DFT results

Task: estimate the PBE+D3(BJ) result for Mg2ClBr3 (P2/m) (remark: doubtful).
Answer: directional harmonic mean hole mass ⟨1/mh*⟩⁻¹ 1.596 mₑ

Q: What does PBEsol give for a (001)-oriented film of LuN (lutetium mononitride) (approx. thickness 10 Å, Ti instead of the outermost Lu)?
A: The DOS near EF (about ±0.2 eV) is 0.308 states/eV per atom.